First-principles data

Calculations on rhombohedral IrTe₆I₃ (space group R-3c, no. 167) with r²SCAN and r²SCAN+rVV10 yield a static dielectric constant of 24.5.
Calculations on hexagonal Mg₈ZnN₆ (space group P6₃/mcm, no. 193) with r2SCAN meta-GGA (remark: has imaginary modes) yield a static dielectric constant of 13.6.
Calculations on tetragonal BaMnPF (space group P4/nmm, no. 129) with r²SCAN and HSE06 yield a static dielectric constant of 12.2.
With r2SCAN meta-GGA, we obtain for tetragonal ScIn(PO₄)₂ (space group I-4m2, no. 119) a static dielectric constant of 10.1.
Calculations on Mg6PdO8 (space group Fm-3m) with r2SCAN meta-GGA yield a static dielectric constant of 8.8.
Calculations on Nb2PS10 (space group P21212) with r²SCAN and r²SCAN+rVV10 yield a static dielectric constant of 5.7.
Calculations on BaAg2SnSe2S2 (space group C2) with r²SCAN and r²SCAN+rVV10 yield a static dielectric constant of 12.9.
Calculations on Si2Te3S (space group Cm) with r²SCAN and r²SCAN+rVV10 yield a static dielectric constant of 7.5.
Calculations on monoclinic Ag₂Cu₃F₈ (space group C2/m, no. 12) with r²SCAN and HSE06 yield a static dielectric constant of 6.6.
With r2SCAN meta-GGA, we obtain for cubic LiAlGe (space group F-43m, no. 216) a static dielectric constant of 16.9.
With r²SCAN+U and HSE06, we obtain for monoclinic KV(SO₄)₂ (space group C2/m, no. 12) a static dielectric constant of 6.8.
Calculations on NaYP2O7 (space group P21) with r2SCAN meta-GGA yield a static dielectric constant of 7.0.
Calculations on rhombohedral Ni₂ZrSnO₆ (space group R3, no. 146) with r²SCAN+U and HSE06 yield a static dielectric constant of 13.7.
Calculations on AgFe(SeO4)2 (space group C2/m) with r²SCAN+U and HSE06 yield a static dielectric constant of 10.4.
Calculations on monoclinic AgMnInTe₃ (space group Cm, no. 8) with r²SCAN+rVV10 and PBEsol+U yield a static dielectric constant of 12.2.
With r2SCAN meta-GGA, we obtain for hexagonal SrSb₂O₆ (space group P6₃/mcm, no. 193) a static dielectric constant of 8.4.